Simulation summary

compound, functional, E − E_start [eV]
"Si: silicon with 3 N and 1 Si added, in charge state +1, structure 76d4c7", PBEsol, 1.71
"SiO2: α-quartz with 1 N and 3 H added, in charge state +1, structure aaa6e0", PBEsol, -6.30
"Ru: the Ru(0001) surface with 1 Cl, 1 O and 2 H added, structure 76ab0a", PBEsol, -0.16
"GaN: the GaN(10−10) surface with 2 O and 1 H added, and 1 N removed, structure 05125d", DFT-r2SCAN, -0.36
"HfO2: monoclinic HfO2 with 1 F and 2 H added, in charge state +1, structure 424458", PBEsol, -0.75